| compound | symmetry | case | method | remark | result | experimental value |
|---|---|---|---|---|---|---|
| ZrSi2O6 | C222 | - | HSEsol | - | theoretical smallest direct gap 6.914 eV | - |
| SiO2 | I41/amd | - | PBE0@PBE | - | theoretical band gap 8.6 eV | SiO2 (phase not stated): band gap 8.8 eV (approximate value) |
| LuNi2B2Ge | I4/mmm | - | MACE-MPA-0 (machine-learned potential) | doubtful: it relaxed to a cell whose proportions differ from the given one's by over 8% | volume 13 Å³/atom | - |
| MoSiC2 | P3m1 | +2.4% biaxial strain in the (10-10) plane | LDA | - | volume 11 Å³/atom | - |
| HfMo2WN2 | P4mm | - | GGA-PBEsol | - | density 13.14 g/cm³; mean distance to the nearest neighbour 2.156 Å; lattice constant a 3.086 Å; lattice constant c 7.727 Å; mean distance from the Mo site to its first shell of neighbours 2.150 Å | - |
| HfLu | P-6m2 | - | GGA-PBE | - | density 11.64 g/cm³; mean distance to the nearest neighbour 3.250 Å; lattice constant a 3.334 Å; lattice constant c 5.238 Å; mean distance from the Lu site to its 12 nearest neighbours 3.292 Å | - |
| Hf4CN2 | Cmme | +1.6% biaxial strain in the (001) plane | GGA-PBEsol | - | density of states within about 0.4 eV of the Fermi level 0.455 states/eV per atom; mean in-plane stress, positive in tension 6.066 GPa | - |
| Li3Ag | Fm-3m | - | PW91 | - | elastic constant C44 20.37 GPa; Poisson's ratio (Hill average) 0.364 | - |
| 2H-YCuO2 | P6_3/mmc | - | r²SCAN | - | lowest optical phonon at the zone centre (negative if imaginary) 39.55 cm⁻¹; mean electronic relative permittivity 4.636; long-wavelength refractive index (mean over directions) 2.153; birefringence (extraordinary less ordinary index) -0.155 | - |
| lanthanum metaborate (LaB3O6) | C2/c | +2.4% biaxial strain in the (001) plane, other dimensions held | GGA-PBEsol | - | hole mass (harmonic mean over directions) 2.074 m_e; energy relative to the unstrained cell 8.893 meV/atom; mean in-plane stress, positive in tension 5.599 GPa | - |
| Ag2NiSn | Fm-3m | on the lattice of Cu2NiSn | MS2 | - | net magnetic moment 0.0 μB/atom | - |
| Ti3P2Te3 | P-62m | on the lattice of Ti3P2Se3 | r²SCAN | - | density of states within about 0.2 eV of the Fermi level 0.491 states/eV per atom | - |
| SrAgSeH | P4/nmm | on the lattice of SrAgSeF | GGA-PBE | - | theoretical band gap 1.1 eV | - |
| GeSi2O6 | C222 | at 3 GPa | vdW-DF-C09 | - | theoretical band gap 4.7 eV | - |
| CdSnSi2O7 | C2 | +1.5% biaxial strain in the (001) plane | r²SCAN+rVV10 | - | theoretical band gap 3.0 eV | - |
| Cs3CoBr5 | I4/mcm | spins ferromagnetic | GGA-PBEsol | - | largest spin moment on one atom 2.408 μB | - |
| NbTiMo2Si8 | Pm | - | PET-OMAD-S (machine-learned potential) | without LO-TO splitting | highest zone-center phonon frequency 409 cm-1 | - |
| Pb2ZrHfO6 | Pm | - | GGA-PBEsol | - | theoretical band gap 2.6 eV | - |
| Cs2CdZnO3 | Pc | - | GGA-PBEsol | - | volume 18 Å³/atom | - |
| double perovskite ScPb2SbO6 | - | +3% biaxial strain in the (001) plane | GGA-PBEsol | - | energy relative to the unstrained cell 21.16 meV/atom; mean in-plane stress, positive in tension 8.150 GPa | - |
| Sc4Al3N7 | R-3m | R-3m order with 14% unlike pairs | GGA-PBEsol | - | volume 10 Å³/atom | - |
| CSi9 | Cm | -2.4% uniaxial strain along [001] | GFN1-xTB (tight binding) | - | energy relative to the unstrained cell 6.024 meV/atom; uniaxial stress, positive in tension -4.111 GPa | - |
| rock-salt thallous bromide | - | - | GGA-PBEsol | without LO-TO splitting | highest zone-center phonon frequency 59 cm-1 | TlBr (Pm-3m): zone-centre TO phonon 43 cm⁻¹ (table mostly at 300 K) |
| ordered ZnS0.8Se0.2 | R3m | - | PET-OMat-S (machine-learned potential) | - | lowest optical phonon at the zone centre (negative if imaginary) 42.83 cm⁻¹ | - |